1. m-Hf0.5Zr0.5O2 (001) slab in vacuum (P21/c, 4 cation layers), Hf and Zr in alternate planes, in-plane lattice relaxed, with areas as cut, bare: r2SCAN+rVV10 (remark: not checked against measurements; the film left that phase as it relaxed, and what it became depends on the search; the k-mesh can miss a band edge) ionisation energy (mean of both faces) 8.43 eV, electron affinity (mean of both faces) 3.51 eV, calculated band gap (counting any surface states) 4.9 eV
2. slab model of the orthorhombic Pca21 HfO2 (001) surface (free-standing, 12 cation layers), polar axis c, 1×2 cell, with 1 × (O²⁻ added on the positive face and O²⁻ taken off on the negative face) per 52 Å² cell: r2SCAN+rVV10 (remark: not checked against measurements; the k-mesh can miss a band edge) ionisation energy (polarization's positive face) 7.58 eV, ionisation energy (polarization's negative face) 7.54 eV, electron affinity (polarization's positive face) 3.77 eV, electron affinity (polarization's negative face) 3.72 eV, calculated band gap (counting any surface states) 3.8 eV
3. a free-standing (110) film of 4 cation layers cut from monoclinic (P21/c) ZrO2, bare: one-shot HSE06 on r2SCAN+rVV10 orbitals and geometries (remark: this method missed its lab check; the k-mesh can miss a band edge) ionisation energy (from the bulk band edge, mean of both faces) 6.89 eV